DFT results

compound, space group, system, theory, remark, result
Ti2AlN, #160, "(0001) face, Ti termination above N", r2SCAN meta-GGA, -, work function Φ 4.81 eV
monoclinic hafnium dioxide, #14, defect pair of a lutetium substitutional on hafnium and a fluorine interstitial defect, HSE06 hybrid DFT, Lu_Hf–F_i can rearrange into a lower defect; F_i can rearrange into a lower defect, binding energy Eb for (Lu(Hf)-F(i))^2- from Lu(Hf)^1- + F(i)^1- (energy released on pairing) 0.12 eV
Ag2AlBS4, #82, "neutral vacancy on the boron sublattice, B-rich regime", r2SCAN meta-GGA, -, E_f (unrelaxed) 4.20 eV; change in net magnetic moment 1 μ_B
Sb2AsSe2, #12, "(100) face, Se termination above Sb and As", r2SCAN+rVV10, -, direction-averaged surface stress (tensile positive) 0.3 N/m
GaS (gallium(II) sulfide), #187, self-trapped electron polaron, r2SCAN+rVV10, no self-trapped carrier was found, self-trapping energy 0.00 eV
BaNb7O9, #123, dilute limit of In doping, r2SCAN meta-GGA, it replaces Ba; with a chemical potential of -3.09 eV for the replaced atom, heat of solution with respect to the pure elemental solute 1.59 eV
LaScF6, #225, "(110) face, 2 F termination above LaScF2, from the bulk band edges", HSE06 hybrid DFT, -, ionization potential (IP) 12.37 eV
YBi(PO4)2, #119, oxygen self-interstitial, HSE06 hybrid DFT, -, (1+/0) CTL above the VBM 0.74 eV; (1+/0) CTL below the CBM 5.50 eV; (0/2-) CTL above the VBM 2.78 eV; (0/2-) CTL below the CBM 3.46 eV
TlLuTe2, #166, iron substitutional on lutetium, r2SCAN+rVV10 with HSE06 band edges, further charges may be stable, unpaired electron number in the q = -1 state 4; unpaired electron number in the q = -2 state 3
double perovskite Ba2InSbO6, -, nitrogen substitutional on oxygen, r2SCAN with HSE06 band edges, -, emission FWHM at 300 K for hole capture in charge state -1 0.56 eV
SrCa3Hf4O12, #6, "lithium substitutional on calcium, 1b site (0.98, 0.5, 0.91)", r2SCAN with HSE06 band edges, -, unpaired electron number in the q = +2 state 1; unpaired electron number in the q = +1 state 0.00; unpaired electron number in the q = 0 state 1; unpaired electron number in the q = -1 state 0.00
TmRuGe, #62, "(101) face, TmGe termination above Tm", r2SCAN meta-GGA, -, E_surf 1.30 J/m²